{"formula": "Sn5HgSe6", "sg": "C2/m, no. 12", "case": "(010) surface, slab thickness = 6.3 Å", "xc": "PBEsol", "mean nearest-neighbour (NN) spacing [angstrom]": 2.847, "height difference between the highest and lowest nuclei in the film [angstrom]": 4.007, "shortest interatomic distance [angstrom]": 2.793}
{"formula": "Sc3Pd2", "sg": "P4/mmm, no. 123", "case": "(110) surface, slab thickness = 4.6 Å", "xc": "r2SCAN", "mean nearest-neighbour (NN) spacing [angstrom]": 2.683, "height difference between the highest and lowest nuclei in the film [angstrom]": 2.379, "shortest interatomic distance [angstrom]": 2.626}
{"formula": "Sc2NS", "sg": "P63/mmc", "case": "(11-20) surface, 8.3 Å film", "xc": "r2SCAN", "mean nearest-neighbour (NN) spacing [angstrom]": 2.250, "height difference between the highest and lowest nuclei in the film [angstrom]": 7.585, "shortest interatomic distance [angstrom]": 2.115}
{"formula": "CoNi4Cu5", "sg": "C2/m, no. 12", "case": "(100) surface, slab thickness = 12.4 Å", "xc": "PBEsol", "mean nearest-neighbour (NN) spacing [angstrom]": 2.414, "height difference between the highest and lowest nuclei in the film [angstrom]": 11.11, "shortest interatomic distance [angstrom]": 2.320}
{"formula": "Rh4Co", "sg": "R-3m, no. 166", "case": "(11-20) surface, slab thickness = 5.3 Å", "xc": "r2SCAN", "mean nearest-neighbour (NN) spacing [angstrom]": 2.503, "height difference between the highest and lowest nuclei in the film [angstrom]": 3.889, "shortest interatomic distance [angstrom]": 2.359}
{"formula": "Rh3Ga2Al2", "sg": "R-3m, no. 166", "case": "(0001) surface, slab thickness = 13.5 Å", "xc": "r2SCAN", "mean nearest-neighbour (NN) spacing [angstrom]": 2.527, "height difference between the highest and lowest nuclei in the film [angstrom]": 11.84, "shortest interatomic distance [angstrom]": 2.509}
{"formula": "FeCo3Pd3", "sg": "Imm2, no. 44", "case": "(100) surface, slab thickness = 4.0 Å", "xc": "PBEsol", "mean nearest-neighbour (NN) spacing [angstrom]": 2.423, "height difference between the highest and lowest nuclei in the film [angstrom]": 2.758, "shortest interatomic distance [angstrom]": 2.232}
{"formula": "Ba2CaB2S6", "sg": "C2/m, no. 12", "case": "(100) surface, slab thickness = 9.9 Å", "xc": "HSE06", "mean nearest-neighbour (NN) spacing [angstrom]": 2.148, "height difference between the highest and lowest nuclei in the film [angstrom]": 9.734, "shortest interatomic distance [angstrom]": 1.766}